formula  case  theory  remark  net Ru GPC at 400 °C [atoms/nm²]
thermal ALD of Ru on Ru(0001) from Ru(cymene)(chd), then O3, then H2  doses: 10 Pa for 2 s then 100 Pa for 10 s then 100 Pa for 10 s, with 5 s purges, chd: 1,3-cyclohexadiene, cymene: p-cymene  a mean-field microkinetic model on RPBE//rev-vdW-DF2 (worse than guessing on published processes)  this model missed its lab check; the model has no sink for the precursor's carbon, so any that stays limits growth; etching; that may be false, as this functional puts deposition too far uphill; etching may be this functional's error  -1.1